optB88-vdW//rev-vdW-DF2 run on AlI3 adsorbed on the Al-terminated Al3Ta(110) surface pre-covered by 5.7 I nm⁻², in-plane cell area 1.4 nm² (remark: the same calculation in rev-vdW-DF2 missed its lab check on clean surfaces; the layer rearranges into a higher form than its reference, and a lower one may exist; an adsorbed state may be short-lived) finished: ΔE_ads (negative for stable adsorption) = 0.11 eV, ΔΔE_ads vs. clean surface (positive = weaker binding) = 2.71 eV